DFT results

According to DFT-HSE06, Ga-site Be (Be_Ga) in wurtzite gallium nitride (charge 0, spin 1/2, about C3v symmetry, nucleus: Ga with 4 N at 1.93 to 1.95 Å, 1.94 Å from the atom with the most spin, mean of 3 alike) (remark: the isotropic part lacks core polarization) has a principal ⁶⁹Ga hyperfine value (smallest in size) of -94.8 MHz, a principal ⁶⁹Ga hyperfine value (middle in size) of -95.2 MHz and a principal ⁶⁹Ga hyperfine value (largest in size) of -96.7 MHz.
At the DFT-HSE06 level, Ga-site Mg next to Ga-site Zn (Mg_Ga–Zn_Ga) in β-gallium(III) oxide (charge -1, spin 1/2, on the Ga site with 4 O at a mean 1.84 Å and the Ga site with 6 O at a mean 2.00 Å, about C1 symmetry, nucleus: Ga with 4 O at 1.83 to 1.87 Å, 3.36 Å from the atom with the most spin) (remark: the isotropic part lacks core polarization) shows a principal ⁶⁹Ga hyperfine value (smallest in size) of -13.5 MHz, a principal ⁶⁹Ga hyperfine value (middle in size) of -14.7 MHz and a principal ⁶⁹Ga hyperfine value (largest in size) of -15.0 MHz.
At the DFT-HSE06 level, Ga-site Be next to a vacant As site (Be_Ga–Va_As) in zinc-blende gallium arsenide (F4̄3m) (charge -1, spin 1/2, about Cs symmetry, nucleus: Ga with 3 As at 2.49 Å, with the most spin) (remark: this charge is never the stable one; the isotropic part lacks core polarization) shows a principal ⁶⁹Ga hyperfine value (smallest in size) of 2128 MHz, a principal ⁶⁹Ga hyperfine value (middle in size) of 2129 MHz and a principal ⁶⁹Ga hyperfine value (largest in size) of 2337 MHz.
According to DFT-HSE06, Ga-site Si next to Ga-site Si (Si_Ga–Si_Ga) in zinc-blende gallium phosphide (F4̄3m) (charge +1, spin 1/2, about C2v symmetry, nucleus: Ga with 4 P at 2.36 to 2.37 Å, 6.69 Å from the atom with the most spin, mean of 2 alike) (remark: the isotropic part lacks core polarization) has a principal ⁶⁹Ga hyperfine value (smallest in size) of 8.34 MHz, a principal ⁶⁹Ga hyperfine value (middle in size) of 8.36 MHz and a principal ⁶⁹Ga hyperfine value (largest in size) of 8.92 MHz.
At the DFT-HSE06 level, a substitutional Au impurity next to a substitutional Ga impurity (Au_Si–Ga_Si) in diamond cubic silicon (charge 0, spin 1, about C3v symmetry, nucleus: Ga with 3 Si at 2.39 Å and 1 Au at 2.66 Å, part of the defect, 2.66 Å from the atom with the most spin) (remark: the ground state is unsure; the isotropic part lacks core polarization) shows a principal ⁶⁹Ga hyperfine value (smallest in size) of -23.9 MHz, a principal ⁶⁹Ga hyperfine value (middle in size) of -23.9 MHz and a principal ⁶⁹Ga hyperfine value (largest in size) of -29.6 MHz.